At the HSE06 (relaxed in HSE06) level, O_i in low-density a-InGaZnO₄ (ρ = 5.24 g/cm³) (at a site where it rests at charge 0 as a peroxide ion, with O bonded to In at 2.18 Å, In at 2.21 Å, and O bonded to Ga at 1.96 Å, In at 2.22 Å) (remark: a learned potential made the glass; not checked against measurements, and a related check on crystals missed; one site in one model; a lower form of another sort isn't counted) shows a charge-state transition level (0/−) under the CBM of 0.92 eV, a charge-state transition level (−/2−) under the CBM of 1.84 eV, a charge-state transition level (0/−) referenced to the VBM of 1.71 eV and a charge-state transition level (−/2−) referenced to the VBM of 0.79 eV.